Relaxed structures from a DFT study of interstitial O near the interface of GeO2 on Ge(001)

They can include metastable forms and reference structures, such as a clean host or a free molecule. Learned potentials proposed many of the starting structures, and made any amorphous part.

A periodic cell (Ge248H12O127), relaxed in HSE06:
387
Lattice="11.3532 11.3532 0 -11.3532 11.3532 0 0.4811 -0.3806 28.5721" pbc="T T T"
O -3.172 13.373 0.004
H 4.365 9.223 0.071
H -6.997 9.315 0.095
O -6.289 16.146 0.117
O 5.005 16.199 0.137
O 5.895 11.744 0.556
O -5.527 11.905 0.58
O -2.774 8.241 0.823
O -8.185 14.179 0.837
O 3.168 14.176 0.847
O -2.755 19.581 0.816
H -0.189 5.425 1.035
H -0.197 16.807 1.07
Ge 2.014 7.419 1.305
Ge -1.592 9.477 1.345
Ge -4.131 12.708 1.333
Ge 7.216 12.674 1.295
Ge 2.068 18.807 1.332
Ge -1.573 20.818 1.325
Ge -9.372 13.002 1.448
Ge 1.973 13.002 1.446
Ge -1.167 4.356 1.525
Ge 3.863 9.149 1.497
Ge -7.463 9.188 1.529
Ge -7.056 15.374 1.508
Ge 4.279 15.381 1.524
Ge -1.158 15.733 1.584
Ge -3.903 18.456 1.621
Ge -3.896 7.113 1.666
Ge 2.949 5.627 2.747
Ge 0.19 8.383 2.679
Ge -8.293 11.186 2.734
Ge -2.743 11.192 2.683
Ge 3.051 11.165 2.707
Ge 8.627 11.189 2.659
Ge 0.208 19.745 2.678
Ge 0.179 2.743 2.752
Ge -5.438 14.13 2.841
Ge 0.188 14.101 2.772
Ge 5.909 14.103 2.809
Ge 2.953 16.99 2.771
Ge 5.743 8.342 2.855
Ge -5.6 8.358 2.886
Ge -2.613 5.578 3.024
Ge -2.634 16.956 3.038
Ge -1.272 12.615 4.102
Ge 10.084 12.61 4.094
Ge 1.552 4.19 4.186
Ge -9.828 9.881 4.162
Ge -4.158 9.864 4.195
Ge 1.521 9.872 4.153
Ge 7.194 9.856 4.162
Ge -6.855 12.607 4.177
Ge 4.489 12.592 4.157
Ge 1.556 15.547 4.204
Ge -4.098 4.139 4.298
Ge 4.403 6.9 4.275
Ge -1.143 7.026 4.274
Ge -4.098 15.514 4.326
Ge 4.409 18.259 4.291
Ge -1.142 18.395 4.273
Ge -8.332 14.08 5.539
Ge 3.028 14.073 5.537
Ge -2.638 2.681 5.601
Ge -8.388 8.42 5.59
Ge -2.672 8.448 5.58
Ge 2.965 8.416 5.581
Ge 0.117 11.25 5.601
Ge -2.638 14.041 5.61
Ge -2.676 19.813 5.574
Ge 0.116 22.608 5.606
Ge 0.207 5.574 5.688
Ge 5.858 11.243 5.66
Ge -5.497 11.252 5.681
Ge -5.542 16.895 5.719
Ge 0.199 16.933 5.692
Ge 5.824 16.882 5.708
Ge -1.247 4.131 7.031
Ge -4.079 7.013 7.01
Ge -6.952 9.818 7.028
Ge -1.286 9.843 7.047
Ge 4.403 9.815 7.017
Ge 10.063 9.849 7.048
Ge -9.781 12.688 6.971
Ge 1.573 12.685 6.968
Ge -1.249 15.489 7.039
Ge -4.082 18.378 7.01
Ge 1.609 7.002 7.074
Ge -4.062 12.664 7.066
Ge 7.289 12.657 7.055
Ge -6.961 15.456 7.07
Ge 4.399 15.451 7.065
Ge 1.606 18.357 7.076
Ge 0.182 2.728 8.448
Ge -2.679 5.578 8.414
Ge -5.508 8.409 8.443
Ge 0.143 8.409 8.45
Ge 5.843 8.415 8.446
Ge -8.378 11.264 8.402
Ge 2.979 11.261 8.397
Ge 0.184 14.081 8.447
Ge -2.684 16.937 8.415
Ge 3.007 5.563 8.49
Ge -2.673 11.25 8.502
Ge 8.677 11.253 8.503
Ge -5.508 14.068 8.467
Ge 5.849 14.062 8.463
Ge 3.01 16.913 8.483
Ge 0.139 19.765 8.45
Ge -4.094 4.178 9.836
Ge -9.774 9.84 9.829
Ge 1.584 9.838 9.827
Ge -6.963 12.656 9.846
Ge 4.39 12.654 9.845
Ge -4.098 15.537 9.839
Ge -1.229 1.321 9.887
Ge 1.575 4.141 9.897
Ge -6.906 6.987 9.877
Ge -1.281 6.981 9.861
Ge 4.446 6.989 9.881
Ge -4.115 9.828 9.894
Ge 7.236 9.831 9.898
Ge -1.229 12.674 9.886
Ge 1.578 15.494 9.894
Ge -1.283 18.336 9.863
Ge -2.656 2.792 11.247
Ge -2.659 14.146 11.244
Ge 0.191 -0.127 11.283
Ge 3.015 2.719 11.31
Ge -5.508 5.553 11.294
Ge 0.137 5.57 11.283
Ge 5.842 5.554 11.301
Ge -8.34 8.443 11.251
Ge -2.691 8.397 11.302
Ge 3.012 8.442 11.256
Ge 8.66 8.397 11.304
Ge -5.579 11.243 11.28
Ge 0.193 11.226 11.279
Ge 5.772 11.245 11.284
Ge 3.014 14.072 11.308
Ge 0.139 16.924 11.281
Ge 1.584 7.012 12.629
Ge -4.155 12.75 12.569
Ge 7.2 12.75 12.571
Ge 1.589 18.368 12.626
Ge 1.623 1.257 12.718
Ge -1.257 4.166 12.739
Ge 4.421 4.153 12.738
Ge -4.122 6.976 12.721
Ge 7.227 6.978 12.725
Ge -1.224 9.809 12.686
Ge 10.127 9.808 12.689
Ge 1.619 12.611 12.716
Ge -1.259 15.52 12.735
Ge 4.421 15.51 12.732
Ge -6.98 9.843 12.758
Ge 4.372 9.843 12.76
Ge -2.728 11.329 13.886
Ge 8.618 11.322 13.89
Ge 0.212 2.69 14.078
Ge 2.955 5.61 14.082
Ge -5.58 8.377 14.136
Ge 0.228 8.382 14.123
Ge 5.769 8.379 14.143
Ge 0.208 14.046 14.078
Ge -5.504 14.07 14.143
Ge 5.851 14.078 14.135
Ge 2.964 16.97 14.08
Ge 0.234 19.737 14.12
Ge -2.685 5.605 14.155
Ge -2.687 16.956 14.152
Ge -8.365 11.242 14.274
Ge 2.982 11.242 14.271
Ge -4.055 9.875 15.299
Ge 7.286 9.879 15.315
Ge -1.303 12.624 15.376
Ge 10.056 12.615 15.367
Ge 1.609 4.131 15.485
Ge 1.606 15.495 15.474
Ge -1.189 18.329 15.54
Ge -4.103 4.172 15.556
Ge -1.19 6.973 15.551
Ge 4.255 7.037 15.606
Ge -6.842 12.626 15.65
Ge 4.505 12.636 15.631
Ge -4.102 15.521 15.556
Ge 4.267 18.395 15.611
Ge 1.539 9.783 15.712
Ge 1.546 21.136 15.713
Ge 9.156 8.959 16.546
Ge -2.201 8.959 16.553
Ge -0.475 10.785 16.714
Ge 10.883 10.78 16.715
Ge -2.419 2.889 16.781
Ge -2.417 14.255 16.802
Ge 3.316 3.048 16.909
Ge -0.022 5.271 16.885
Ge 5.623 5.461 16.853
Ge -5.328 11.143 16.897
Ge 5.998 11.158 16.898
Ge 3.321 14.415 16.883
Ge -0.018 16.638 16.879
Ge 5.635 16.825 16.868
O -1.268 4.098 17.31
Ge 2.932 8.408 17.267
O -1.261 15.466 17.317
Ge 2.944 19.769 17.272
O 4.482 4.257 17.496
O 4.482 15.621 17.485
H -4.429 11.993 17.795
H 6.892 12.004 17.802
O 6.393 6.425 18.132
H 0.578 5.64 18.222
O -4.962 6.411 18.174
O -2.943 8.819 18.164
O 8.433 8.805 18.161
H 0.59 17.018 18.209
O -0.533 11.503 18.347
O 8.44 13.501 18.314
O 2.51 2.477 18.375
Ge -6.649 9.732 18.386
Ge 4.666 9.753 18.378
O 10.827 11.484 18.352
O -2.902 13.546 18.352
O 2.537 13.839 18.358
O 2.084 7.431 18.557
O 2.084 18.804 18.558
O -0.683 7.494 19.323
O -7.378 11.08 19.264
O 3.902 11.058 19.293
O -0.667 18.839 19.374
O -5.842 8.723 19.604
O 5.525 8.754 19.561
O 6.73 15.236 19.557
O -4.605 15.302 19.577
Ge -4.989 7.211 19.728
Ge 6.347 7.227 19.681
Ge -2.158 8.398 19.656
O 1.098 9.714 19.667
Ge -2.156 19.737 19.662
O 1.1 21.077 19.727
Ge 0.95 7.984 19.78
Ge 8.219 14.337 19.818
Ge -3.113 14.407 19.847
Ge 0.97 19.343 19.806
Ge -0.267 10.78 19.9
Ge 11.071 10.777 19.916
Ge 2.591 2.955 20.048
Ge 2.603 14.364 20.015
O -1.739 3.945 20.179
O -1.718 15.367 20.219
O 3.838 4.145 20.266
O 3.849 15.55 20.265
O -3.393 7.467 20.431
O 7.935 7.459 20.402
O 1.106 15.152 20.392
O 1.106 3.747 20.464
O -1.634 9.844 20.492
O 9.703 9.837 20.498
Ge -5.869 15.789 20.698
Ge 5.506 15.762 20.705
O -5.695 6.13 20.919
O 5.557 6.173 20.851
Ge -7.375 11.595 20.916
Ge 3.904 11.617 20.928
O 0.126 0.709 20.978
O 0.189 12.041 20.97
O -8.501 12.91 21.046
O 2.85 12.987 21.039
O 7.984 13.223 21.137
O -3.339 13.314 21.182
Ge -0.412 3.872 21.3
O -5.768 12.111 21.343
Ge -0.368 15.244 21.308
O 5.537 12.036 21.369
O 1.21 7.564 21.455
O 1.299 18.886 21.456
O -7.816 10.243 21.907
O 3.334 10.372 21.993
O -0.503 5.414 22.058
Ge 6.533 13.249 22.111
Ge -4.806 13.324 22.13
O -5.504 14.928 22.172
O 5.872 14.868 22.16
O -0.4 16.743 22.15
O 5.386 8.441 22.471
O -0.659 2.732 22.587
O -5.651 8.413 22.58
O -0.556 14.079 22.58
Ge -0.116 1.082 22.662
Ge 0.344 6.741 22.744
Ge -0.035 12.424 22.654
Ge 0.525 18.045 22.785
O -3.96 17.753 22.994
Ge -6.899 9.507 23.184
Ge 4.259 9.559 23.212
O -1.214 11.332 23.267
O 10.075 11.328 23.275
Ge 5.863 7.129 23.532
O 3.41 2.835 23.647
O -0.984 7.571 23.559
O 3.527 14.104 23.631
O 1.289 0.986 23.69
O -3.651 6.399 23.703
O 1.362 12.306 23.691
O 6.942 12.853 23.74
O -0.772 18.861 23.674
Ge -5.216 7.179 23.764
O -4.405 12.936 23.76
O 4.437 6.141 23.875
O 1.56 6.302 23.913
O 1.817 17.569 23.856
H 3.84 3.628 23.981
H 4.011 14.851 23.996
O 4.715 17.495 23.977
O -8.086 8.623 24.102
O -6.286 10.824 24.148
O -3.302 17.114 24.093
O 3.115 8.674 24.184
O 5.024 10.766 24.207
Ge 2.099 2.228 24.609
Ge -2.131 6.72 24.596
Ge 3.034 6.974 24.565
O 7.934 10.345 24.614
O -3.402 10.421 24.601
Ge 6.562 11.424 24.65
Ge 2.225 13.509 24.61
Ge 3.244 18.296 24.564
Ge -4.775 11.495 24.652
Ge -1.85 17.976 24.747
O 1.002 3.541 24.917
Ge 9.54 11.029 24.915
Ge -1.796 11.096 24.899
O 6.11 8.063 24.985
O 1.168 14.827 25.002
O -1.296 5.263 25.084
O -5.294 8.235 25.166
O -0.963 16.643 25.383
O -0.891 9.803 25.619
O 10.525 9.759 25.575
H -1.804 12.364 25.728
H 9.514 12.273 25.779
Ge -0.13 4.311 25.975
O -2.627 7.615 26.022
O -8.573 12.836 26.029
O 2.921 12.754 26.012
O -2.546 18.99 26.001
Ge 0.14 15.575 26.166
O 3.002 6.714 26.289
O -4.918 12.033 26.306
O 6.421 11.964 26.305
O 3.142 18.111 26.296
Ge 7.114 7.888 26.378
Ge -4.258 8.01 26.532
O -9.621 10.139 26.52
O 1.698 10.153 26.528
O -1.005 3.017 26.775
Ge 0.157 9.453 26.937
O -0.803 14.311 26.928
Ge 0.203 20.75 26.906
O 0.411 7.737 26.992
O 0.51 19.034 26.972
Ge 2.692 11.443 27.111
Ge -8.687 11.479 27.093
O 0.807 5.109 27.223
O 6.444 6.491 27.163
O -4.956 6.614 27.294
O 6.836 9.314 27.35
O 1.129 16.386 27.361
Ge 1.686 6.621 27.463
O -4.443 9.454 27.491
O 4.214 10.702 27.524
O -7.134 10.776 27.471
Ge 5.956 10.826 27.53
Ge 1.846 17.995 27.485
Ge -5.4 10.936 27.559
O -3.246 4.349 27.679
O -3.165 15.652 27.662
Ge -2.005 3.222 28.207
Ge -1.932 14.553 28.262
Ge -4.409 5.418 28.447
Ge -4.36 16.723 28.384
O -0.517 21.235 28.425
O -0.537 9.935 28.467
O -9.548 11.984 28.522
O 1.81 12.005 28.506
O 8.604 13.008 28.527

A periodic cell (Ge248H12O127, charge -2), relaxed in HSE06:
387
Lattice="11.3532 11.3532 0 -11.3532 11.3532 0 0.4811 -0.3806 28.5721" pbc="T T T"
H -7.022 9.3 0.065
H 4.358 9.306 0.062
O -6.334 16.199 0.148
O 5.016 16.196 0.147
O -5.535 11.88 0.556
O 5.833 11.891 0.576
O -2.778 8.252 0.818
O -2.754 19.598 0.828
O -8.186 14.188 0.856
O 3.157 14.191 0.854
H -0.178 5.447 1.021
H -0.175 16.787 1.041
Ge 2.039 7.432 1.259
Ge -1.588 9.489 1.317
Ge -4.151 12.711 1.299
Ge 7.217 12.713 1.313
Ge 2.011 18.773 1.282
Ge -1.575 20.837 1.35
Ge -9.386 13.015 1.449
Ge 1.974 13 1.442
Ge -1.157 4.384 1.528
Ge -7.503 9.162 1.493
Ge 3.874 9.171 1.488
Ge -7.072 15.392 1.533
Ge 4.279 15.386 1.531
Ge -1.16 15.718 1.518
Ge -3.9 7.12 1.652
Ge -3.887 18.472 1.659
Ge 0.208 8.394 2.645
Ge -8.307 11.175 2.711
Ge -2.75 11.2 2.658
Ge 3.063 11.176 2.711
Ge 8.61 11.202 2.671
Ge 0.2 19.737 2.683
Ge 0.176 2.762 2.76
Ge 2.937 5.652 2.752
Ge -5.443 14.126 2.83
Ge 0.176 14.098 2.751
Ge 5.917 14.131 2.833
Ge 2.934 16.994 2.758
Ge -5.62 8.359 2.859
Ge 5.745 8.363 2.861
Ge -2.609 5.601 3.025
Ge -2.607 16.938 3.022
Ge 1.526 9.877 4.144
Ge -1.279 12.615 4.091
Ge 10.078 12.622 4.097
Ge 1.55 4.205 4.194
Ge -9.83 9.877 4.159
Ge -4.168 9.867 4.17
Ge 7.191 9.867 4.179
Ge -6.865 12.601 4.163
Ge 4.497 12.602 4.165
Ge 1.544 15.544 4.192
Ge -4.089 4.164 4.313
Ge 4.403 6.914 4.275
Ge -1.13 7.049 4.262
Ge -4.092 15.509 4.311
Ge 4.397 18.264 4.279
Ge -1.137 18.382 4.277
Ge -8.332 14.083 5.535
Ge 3.023 14.076 5.534
Ge -2.637 2.692 5.61
Ge -8.388 8.423 5.592
Ge 2.965 8.423 5.584
Ge -2.674 8.459 5.568
Ge -11.239 11.257 5.601
Ge 0.115 11.251 5.593
Ge -2.638 14.039 5.608
Ge -2.676 19.805 5.574
Ge 0.204 5.588 5.692
Ge -5.499 11.252 5.67
Ge 5.857 11.251 5.675
Ge -5.536 16.895 5.707
Ge 0.204 16.927 5.698
Ge 5.818 16.898 5.71
Ge -1.243 4.139 7.038
Ge -4.076 7.022 7.01
Ge -6.948 9.818 7.029
Ge -1.286 9.846 7.045
Ge 4.404 9.816 7.026
Ge -9.781 12.689 6.97
Ge 1.573 12.682 6.967
Ge -1.246 15.483 7.042
Ge -4.081 18.372 7.012
Ge -1.288 21.198 7.045
Ge 1.613 7.006 7.08
Ge -4.062 12.66 7.064
Ge 7.293 12.662 7.064
Ge -6.954 15.457 7.066
Ge 4.399 15.454 7.064
Ge 1.611 18.354 7.081
Ge -2.678 5.581 8.42
Ge -8.374 11.265 8.403
Ge 2.979 11.258 8.403
Ge -2.682 16.932 8.418
Ge 0.186 2.729 8.454
Ge 3.014 5.562 8.495
Ge -5.503 8.411 8.45
Ge 0.145 8.41 8.454
Ge 5.847 8.41 8.453
Ge -2.67 11.249 8.506
Ge 8.682 11.249 8.507
Ge -5.505 14.065 8.469
Ge 0.187 14.075 8.452
Ge 5.849 14.064 8.468
Ge 3.014 16.911 8.491
Ge 0.142 19.762 8.452
Ge -4.09 4.175 9.842
Ge -9.766 9.835 9.829
Ge 1.588 9.833 9.837
Ge 4.395 12.649 9.85
Ge -4.091 15.529 9.845
Ge -1.223 1.316 9.895
Ge 1.583 4.139 9.905
Ge -6.897 6.981 9.885
Ge -1.274 6.979 9.869
Ge 4.454 6.985 9.895
Ge -4.108 9.825 9.904
Ge 7.242 9.825 9.906
Ge -6.96 12.655 9.853
Ge -1.222 12.667 9.896
Ge 1.583 15.487 9.901
Ge -1.279 18.331 9.865
Ge 0.202 -0.133 11.289
Ge 3.02 2.718 11.323
Ge -2.655 2.783 11.257
Ge -5.502 5.542 11.306
Ge 5.855 5.546 11.314
Ge 0.145 5.567 11.296
Ge -8.337 8.436 11.256
Ge -2.684 8.389 11.314
Ge 3.02 8.441 11.273
Ge 8.668 8.391 11.312
Ge -5.577 11.238 11.287
Ge 0.202 11.22 11.294
Ge 5.777 11.238 11.294
Ge -2.652 14.14 11.254
Ge 3.021 14.063 11.316
Ge 0.139 16.916 11.285
Ge 1.598 7.005 12.649
Ge -4.15 12.742 12.577
Ge 7.201 12.742 12.588
Ge 1.593 18.355 12.628
Ge 1.632 1.249 12.731
Ge -1.252 4.156 12.749
Ge -4.114 6.963 12.731
Ge 7.244 6.969 12.739
Ge -1.215 9.799 12.699
Ge 10.142 9.799 12.697
Ge 1.633 12.602 12.732
Ge -1.249 15.51 12.75
Ge 4.429 15.493 12.745
Ge 4.429 4.149 12.756
Ge -6.973 9.831 12.764
Ge 4.378 9.845 12.785
Ge -2.729 11.315 13.893
Ge 8.632 11.312 13.896
Ge 0.217 2.68 14.092
Ge 2.981 5.617 14.113
Ge -5.584 8.353 14.143
Ge 0.245 8.379 14.142
Ge 0.224 14.039 14.092
Ge 2.955 16.945 14.079
Ge 0.248 19.724 14.132
Ge -2.683 5.585 14.171
Ge 5.784 8.37 14.154
Ge -5.498 14.057 14.158
Ge 5.846 14.056 14.164
Ge -2.667 16.951 14.174
Ge -8.355 11.229 14.287
Ge 3 11.255 14.31
Ge -4.055 9.851 15.299
Ge 7.309 9.863 15.319
Ge -1.291 12.605 15.373
Ge 10.059 12.605 15.384
Ge 1.628 4.119 15.491
Ge 1.656 15.445 15.5
Ge -1.176 6.955 15.554
Ge 4.272 7.061 15.649
Ge -4.098 15.514 15.565
Ge 7.256 15.498 15.575
Ge -1.146 18.299 15.57
Ge 4.277 18.342 15.603
Ge 1.557 9.783 15.738
Ge -6.82 12.594 15.671
Ge 4.528 12.628 15.706
Ge 1.572 21.111 15.729
Ge -2.201 8.93 16.549
Ge 9.175 8.931 16.552
Ge -0.487 10.755 16.715
Ge 10.899 10.761 16.713
Ge -2.416 2.872 16.815
Ge -2.414 14.233 16.792
Ge 3.337 3.029 16.914
Ge 0 5.263 16.89
Ge 5.638 5.463 16.881
Ge -5.326 11.083 16.928
Ge 6.04 11.122 16.928
Ge 0.026 16.585 16.905
Ge 5.643 16.791 16.894
Ge 3.336 14.393 17.002
O -1.245 4.088 17.282
Ge 2.963 8.457 17.327
O -1.284 15.47 17.287
Ge 2.972 19.717 17.277
O 4.481 4.26 17.495
O 4.472 15.646 17.567
H -4.419 11.945 17.806
H 6.967 11.986 17.783
O -4.975 6.508 18.082
H 0.604 5.621 18.228
O 6.413 6.381 18.186
O -2.944 8.815 18.152
O 8.44 8.777 18.163
O -0.643 11.441 18.343
O 10.84 11.481 18.343
O -2.91 13.522 18.33
H 0.604 16.936 18.253
O 2.556 2.446 18.386
Ge -6.612 9.635 18.43
O 8.464 13.525 18.353
O 2.388 13.954 18.377
O 2.062 7.448 18.546
Ge 4.711 9.79 18.48
O 2.087 18.738 18.53
O -0.705 7.455 19.292
O -7.355 11.012 19.269
O 4.075 11.183 19.282
O -0.66 18.798 19.324
O 6.756 15.385 19.524
Ge -2.205 8.323 19.649
O -5.826 8.635 19.643
O 5.53 8.702 19.616
O -4.658 15.206 19.564
O 1.118 21.023 19.61
Ge 6.374 7.194 19.738
O 1.035 9.716 19.66
Ge -2.132 19.703 19.657
Ge -5.043 7.046 19.762
Ge 0.911 7.986 19.765
Ge -3.126 14.372 19.833
Ge 8.166 14.428 19.831
Ge 0.976 19.292 19.775
Ge -0.357 10.746 19.911
Ge 11.113 10.735 19.886
O 4.622 13.72 20.038
Ge 2.613 2.936 20.059
Ge 2.711 14.33 20.107
O -1.726 3.987 20.173
O -1.8 15.392 20.233
O 3.831 4.155 20.299
O 1.025 15.017 20.327
O 1.102 3.685 20.444
O -3.415 7.359 20.404
O 7.975 7.431 20.431
O -1.683 9.754 20.511
O 9.751 9.8 20.482
O 3.517 15.857 20.513
Ge 5.258 15.473 20.589
Ge -5.861 15.748 20.722
O -5.767 5.951 20.856
O 5.644 6.119 20.921
Ge -7.363 11.539 20.916
Ge 4.081 11.987 20.868
O 0.245 0.617 20.972
O -0.043 12.057 20.95
O -8.439 12.893 21.05
O 2.555 12.862 21.099
O -3.34 13.236 21.138
O 7.986 13.295 21.137
Ge -0.414 3.836 21.289
Ge -0.376 15.227 21.257
O 1.195 7.531 21.421
O -5.751 12.014 21.371
O 1.226 18.945 21.464
O 3.569 10.461 21.794
O 5.621 11.952 21.767
O -7.838 10.203 21.915
Ge -4.784 13.252 22.109
O -0.451 16.756 22.079
O -0.408 5.32 22.163
Ge 6.574 13.338 22.182
O -5.484 14.855 22.176
O 5.89 14.932 22.174
O -0.669 2.65 22.535
Ge -0.067 1.027 22.633
O -5.703 8.322 22.554
O 5.7 8.542 22.562
Ge -0.14 12.454 22.634
O -0.653 14.11 22.578
Ge 0.406 6.712 22.753
Ge 0.411 18.069 22.752
Ge 4.424 9.698 23.058
Ge -6.916 9.442 23.177
O 10.164 11.234 23.253
O -1.326 11.359 23.262
O 3.413 2.887 23.626
O -0.956 7.516 23.557
O 3.41 14.117 23.619
O -0.916 18.902 23.592
O 1.337 0.99 23.673
O -3.675 6.346 23.696
Ge -5.277 7.069 23.722
Ge 6.089 7.29 23.724
O -4.378 12.867 23.743
O -3.685 17.848 23.665
O 1.189 12.321 23.763
O 7.069 12.984 23.824
O 4.644 6.256 23.905
O 1.691 6.357 23.881
H 3.817 14.953 23.865
O 1.668 17.63 23.888
H 3.88 3.641 23.997
O 3.228 8.745 23.96
O 4.624 17.431 23.979
O -8.112 8.598 24.123
O -6.287 10.757 24.141
O 5.033 10.808 24.291
Ge 3.179 7.095 24.471
Ge 3.162 18.263 24.544
Ge 2.107 2.26 24.579
Ge -2.147 6.697 24.567
O 7.913 10.423 24.604
Ge -4.783 11.442 24.643
Ge 6.557 11.54 24.639
Ge 2.077 13.573 24.581
Ge -2.146 18.083 24.558
O -3.419 10.358 24.67
O 0.962 3.538 24.857
Ge -1.812 11.07 24.906
Ge 9.515 11.094 24.872
O 1.036 14.934 24.918
O -1.319 5.265 25.145
O -5.347 8.149 25.119
O -1.349 16.602 25.075
O 6.011 8.243 25.192
O -0.848 9.784 25.571
H 9.547 12.397 25.643
O 10.375 9.814 25.68
H -1.832 12.305 25.782
Ge -0.141 15.68 25.939
Ge -0.1 4.329 25.967
O -2.652 7.625 25.976
O -8.555 12.917 26.026
O 2.754 12.859 26.028
O -2.642 18.949 26.01
O 3.063 6.876 26.217
O -4.975 12.022 26.283
O 6.457 12.053 26.322
O 3.047 18.039 26.28
Ge -4.292 7.99 26.473
Ge 7.085 8.014 26.514
O 1.725 10.146 26.545
O -9.707 10.279 26.451
O -0.939 3.041 26.817
O -0.991 14.379 26.767
Ge 0.171 9.459 26.916
Ge 0.161 20.851 26.92
O 0.418 7.744 27.03
O 0.477 19.147 26.951
Ge 2.667 11.498 27.081
Ge -8.712 11.55 27.073
O 0.926 5.126 27.15
O 0.764 16.508 27.201
O -4.956 6.598 27.28
O 6.391 6.624 27.309
Ge 1.761 6.666 27.378
O -4.519 9.426 27.443
Ge 1.704 17.984 27.416
O 6.9 9.445 27.499
O -7.188 10.797 27.484
O 4.212 10.811 27.511
Ge -5.445 10.923 27.535
Ge 5.956 10.939 27.539
O -3.239 4.336 27.68
O -3.243 15.704 27.675
Ge -1.98 3.235 28.216
Ge -1.99 14.588 28.194
Ge -4.402 5.415 28.434
O -0.567 9.951 28.43
Ge -4.401 16.779 28.441
O -9.57 12.046 28.51
O 1.796 12.003 28.515
O -2.735 13.024 28.541
O -0.476 21.291 28.492
O 8.653 13.017 28.563
